DFT results

[WC] SrCa2Cd3O6 (space group No. 12) (remark: doubtful: it includes the strain energy of another functional's geometry): formation energy referenced to the C2/m phases of SrCa5O6 and SrCd5O6 = -12.25 meV per atom